cubic zirconium monotelluride (ZrTe) in F-43m / PET-OMat-S (machine-learned potential) / ΔE (vs. I41md phase) 816.1 meV/atom